| Compound | Space group | Case | Theory | Remark | Result |
|---|---|---|---|---|---|
| intermetallic YRu₂ | P6₃/mmc | (101̄0) surface, 9.0 Å thick layer | PBEsol | - | work function 3.2 eV |
| intermetallic IrRhAl₂ | Fm3̄m | (110) surface, 4.2 Å thick layer | r2SCAN | - | mean distance to the nearest neighbour 2.542 Å; distance between the film's outermost nuclei 2.140 Å; shortest distance between two atoms 2.533 Å |
| calcium cadmium copper oxide Ca₂CdCuO₄ | Cmmm | - | r2SCAN | - | volume 13 Å³ per atom |
| KOsOBr₄ | C2/m | sheet, 1-layer-thick film | r²SCAN+rVV10 | doubtful | net magnetic moment 0.0 μB per atom |
| lautite (CuAsS) | - | - | HSE06 | doubtful | calculated smallest direct gap 0.967 eV |
| CdZn3S3Se | P3m1 | - | r2SCAN | - | lattice constant a 3.934 Å; lattice constant c 12.98 Å |
| molybdenum chromium ruthenium nitride Mo₂CrRuN₄ | P3m1 | (112̄0) surface, 7.0 Å thick layer | r2SCAN | - | work function 4.4 eV |
| Cd2ZnSeTe2 | Cmc21 | (100) surface, 13.2 Å film | HSE06 | - | calculated band gap 2.2 eV |